DFT results

According to PBEsol ΔSCF on HSE06 geometries, a Si atom (bonded to 1 O at 1.62 Å and 3 Si at 2.33 to 2.34 Å; bonded to the added O; 9.0 Å into the Si from the interface) at interstitial O (charge 0; 7.9 Å into the Si from the interface) in a stack of SiO2 on Si(110) (remark: atoms' shifts narrowly missed their lab check; one small model of the interface; the frozen core made Si's shifts 12% too large in test molecules) has a core-level Si 2p binding-energy shift (relative to the mean line inside the Si without the defect) of 0.53 eV, an initial-state part of the Si 2p shift (relative to the mean line inside the Si without the defect) of 0.24 eV and a final-state (screening) part of the Si 2p shift (relative to the mean line inside the Si without the defect) of 0.29 eV.